Q: What does RPBE//rev-vdW-DF2 give for *HCOOH → *CHOH + *O on (CH$_{3}$)$_{3}$CN*-precovered Mo(110), 1.7 (CH$_{3}$)$_{3}$CN* nm⁻² (lateral cell area: 1.75 nm²) (remark: any barrier to entering the layer is left out)?
A: The E$_{TS}$ relative to the gas-phase reactant is -0.24 eV.

Q: What does RPBE//rev-vdW-DF2 give for the H-elimination step cyclo[CH(CH$_{3}$)CH$_{2}$CH$_{2}$CH$_{2}$CH$_{2}$]* → cyclo[C(CH$_{3}$)CH$_{2}$CH$_{2}$CH$_{2}$CH$_{2}$]* + H* on an Rh(100) slab?
A: The E$_{TS}$ relative to the gas-phase reactant is 1.34 eV.